trigonal ordered In0.5Al0.5N in P3m1; LDA (remark: doubtful: it includes the strain energy of another functional's geometry); heat of formation: -0.9 eV/atom
InGaScAlO6 in Cm, at 2.5 GPa; PBE; average volume per atom: 12 A^3/atom
trigonal Si3GeSn2 in P3m1; SCAN; heat of formation: 0.2 eV/atom
trigonal Pb3BrI5 in P3m1; r2SCAN+rVV10; hole effective mass m_h* harmonically averaged over directions: 1.390 m_e; Hill shear modulus: 6.64 GPa; Hill Young's modulus E_H: 17.30 GPa; elastic stiffness coefficient c11: 26.55 GPa; elastic stiffness coefficient c12: 10.98 GPa
rhombohedral CdSiAs2 in R3m, (0001) plane strained biaxially by -1.2%; PET-MAD-S 1.6 (machine-learned potential); average volume per atom: 25 A^3/atom
orthorhombic PbZrO3 in Amm2, (001) plane strained biaxially by -1.2%; HSEsol; calculated E_g^dir: 3.905 eV
Hf3SnO8 in Amm2, -1.5% uniaxial strain along [001]; PBE; a-axis lattice constant: 3.579 Å; lattice constant b: 7.246 Å; unit-cell parameter c: 10.46 Å; density: 9.573 g/cc; mean nearest-neighbor separation: 2.054 Å; shortest Sn–neighbor distance in the first coordination shell: 2.053 Å
HfTiSi2 in Pmmm; r²SCAN; DOS near E_F (about ±0.2 eV): 0.454 states/eV per atom; mean Fermi velocity ⟨v_F⟩: 4.879 10⁵ m/s